Computed values

monolayer of WSe2, one impact of a neutral 25 eV Ar atom, incident along the normal, aimed at a point 0.1 Å from the highest atom, which is Se, on a line that passes 0.10 Å from Se at the top and 1.81 Å from W 1.7 Å below the top, slab at 0 K | r²SCAN molecular dynamics (remark: not checked against measurements; one trajectory, not a mean) | number of the slab's bonds left broken (between the atoms that remain, after relaxing) 0.00 | number of new bonds in the slab (between the atoms that remain, after relaxing) 0.00
a-Si₃N₄ with F and NH after structural rearrangement, one impact of a neutral 25 eV Ne atom, incident along the normal, on a line that passes 1.77 Å from H 0.7 Å above the top and 1.30 Å from N at the top, slab at 0 K | r²SCAN molecular dynamics (remark: not checked against measurements; one trajectory, not a mean; a learned potential made the glass) | number of the slab's bonds left broken 0.00
H/Si(100)-(2×1) (two H per dimer, one on each atom), one impact of a neutral 50 eV Ar atom, incident at 75° from the normal, on a line that passes 1.61 Å from H 1.4 Å above the top and 0.75 Å from H 1.4 Å above the top, slab at 0 K | r²SCAN molecular dynamics (remark: not checked against measurements; one trajectory, not a mean) | number of the slab's bonds left broken (between the atoms that remain, after relaxing) 2 | number of new bonds in the slab (between the atoms that remain, after relaxing) 2